First-principles data

1. HfNb3O8 (C2/m): revPBE N(E) within ~0.4 eV of EF 0.532 states/eV per atom
2. PbZrO3 (Amm2), at 1.5 GPa: PET-OMat-S (machine-learned potential) (remark: without LO-TO splitting) maximum zone-center phonon frequency (no LO-TO splitting) 544 1/cm